First-principles data

[HSE] HfAsSe (Immm): ρ = 9.18 g/cc, energy above the convex hull of competing phases = 9 meV per atom
[HSE06 with spin-orbit coupling where it matters, over all directions] Ag2BeSiS4 (Pc), carriers: electrons: CBM effective mass = 0.28 m₀
[r²SCAN] KCu4Sb2 (R-3m): mean atomic volume = 20.6 Å3/atom
[HSE] CsLaSe2 (R-3m): calculated direct band gap = 3.28 eV